Simulation summary

first intermediate in the aqueous cleavage of the Si-Sn bond of Si(OH)3-SnH3 (a cluster model of SiGeSn) by F⁻, 3 further explicit waters, etchant at 1 mol/L, associative path; at this point: adduct by ωB97M-V/SMD//B3LYP-D4 => Si-Sn Wiberg bond order (bond to the leaving group) 0.62, intrinsic atomic orbital charge on the central Si 1.70 e, intrinsic atomic orbital charge on the leaving Sn 0.10 e, Si-F Wiberg bond order (new bond) 0.49